Calculated properties

compound & space group & case & method & magnetic moment per atom [μB/atom] \\
\hline
Mn$_{4}$Ir$_{3}$PtSn$_{4}$ & P-43m & noncollinear tetrahedral spin configuration & r2SCAN & 0.00 \\